Q: What does ωB97M-V/SMD//B3LYP-D4 give for the second intermediate in the aqueous cleavage of the Ge-N bond of GeF3-NHGe(OH)3 (a cluster model of the oxidised surface of a nitride of Ge) by HF2⁻ (3 further explicit waters, etchant at 1 mol/L, associative path; at this point: adduct)?
A: The Wiberg bond index of the Ge–N bond to the leaving group is 0.80, the IAO net charge q(Ge) of the central atom is 1.81 e, the IAO charge on the leaving N is -1.10 e and the Ge–O Wiberg index for the newly created bond is 0.71.

Task: estimate the ωB97M-V/SMD//B3LYP-D4 result for the second intermediate in the aqueous cleavage of the Ge-N bond of GeF3-NH2 (a cluster model of the oxidised surface of a nitride of Ge) by OH⁻ (3 further explicit waters, etchant at 1 mol/L, associative path; at this point: adduct).
Answer: Wiberg bond index of the Ge–N bond to the leaving group 0.71, IAO net charge q(Ge) of the central atom 1.75 e and IAO charge on the leaving N -0.94 e